Calculated properties

At the GGA-PBEsol level, a free-standing 2D crystal of CdHgBr4 shows an electron effective mass of 0.47 m_0.